Calculated properties

HfZr5 (P-62m, #189) / r²SCAN / enthalpy of formation 0.0 eV/atom
V6Au (R-3, #148) / r²SCAN / enthalpy of formation -0.1 eV/atom
Tl2HgSnI4 (C2/m, #12) / r2SCAN+rVV10 / enthalpy of formation -0.5 eV/atom
barium tellurite (Pnma, #62) / r²SCAN / enthalpy of formation -2.1 eV/atom
α1-Cr2P2O7 (C2/c) / r2SCAN+U / enthalpy of formation -2.3 eV/atom
W2Rh9Cu (P4/mmm, #123) / r²SCAN / enthalpy of formation -0.2 eV/atom
Sc2Pd3Pt3 (Pmmm, #47) / r²SCAN / enthalpy of formation -1.0 eV/atom
V2Ru3In (P4/mmm, #123) / r²SCAN / enthalpy of formation -0.3 eV/atom
CuSn (Cmcm, #63) / r²SCAN / enthalpy of formation 0.1 eV/atom
Rb2GaTiCl6 (C2/m, #12) / r2SCAN+U+rVV10 / enthalpy of formation -1.8 eV/atom
ScZr2Ni (Cmcm, #63) / r²SCAN / enthalpy of formation -0.2 eV/atom
CaPdUSe3 (P21/m, #11) / r²SCAN / enthalpy of formation -1.5 eV/atom